Simulation summary

When a Zn atom (bonded to 3 O; to 4 O without the defect; 1.92 Å from the defect) at an O vacancy (charge 0; the missing O was bonded to 1 Ga and 3 Zn; nearest metals Zn at 1.7 Å, Zn at 1.7 Å, Zn at 1.9 Å, Ga at 2.1 Å and Ga at 3.3 Å) in amorphous In-Ga-Zn-O (In:Ga:Zn = 1:3:6) is calculated with LAK on r2SCAN geometries (remark: such values missed their lab check; a learned potential made the glass), the nuclear quadrupole coupling constant C_Q of ⁶⁷Zn is 17.4 MHz.

We ran r2SCAN on r2SCAN+rVV10 geometries on a (100) slab in vacuum with 7 cation layers cleaved from bulk rock-salt MgO (space group Fm-3m) (3×3, bare, 1 Ba for Mg per cell (79 Å²), dopants in the topmost cation layer) (remark: the same calculation in r2SCAN+rVV10 missed its lab check) and found that its barium segregation energy from the film interior, negative if favorable is -5.763 eV per Ba.

When a Cl–Al defect pair (Cl_O–Al_Zr) in m-zirconium oxide (charge +1, spin 1/2, on the O site with 3 Zr at a mean 2.09 Å, about C1 symmetry, nucleus: O with 1 Al at 1.97 Å and 3 Zr at 2.18 to 2.60 Å, 2.65 Å from the atom with the most spin) is calculated with DD-PBE0 on HSE06 geometries (remark: this charge is never the stable one; the sign means little, as η is near 1), the eQV_zz/h at the ¹⁷O nucleus is 1.51 MHz.

When the Si–C bond-breaking reaction of SiF3-CH2CH2SiH3 (a cluster modeling SiC or SiCO) with HF2⁻ in water (with 3 extra explicit water molecules and 1 M etchant, via an associative route) is calculated with ωB97M-V/SMD//B3LYP-D4 (remark: this method missed its lab check), the E_elec(RC) rel. to isolated reactants is -28.5 kJ mol⁻¹, the electronic energy ΔE of the first TS (formation of the silicon-fluorine bond) with the isolated reactants as zero is -30.9 kJ mol⁻¹, the first-intermediate (adduct) electronic energy relative to the free reactants is -63.4 kJ mol⁻¹, the ZPE-uncorrected electronic energy of TS2 relative to separated reactants, Si-F forming plus H transfer is -35.6 kJ mol⁻¹, the electronic energy of the second reaction intermediate (adduct) measured from the reactants at infinite separation is -51.3 kJ mol⁻¹ and the ΔE‡_elec (separated reactants → TS3, Si–C bond rupture with H transfer) is 37.6 kJ mol⁻¹.